Formula, Space group, Theory, Result
Sr9Y2Bi2Se9, C2/m, HSE06, calculated band gap 1.62 eV
MgHg2Cd8TcS12, P1, r2SCAN+rVV10, shear modulus 15 GPa; Young's modulus 40 GPa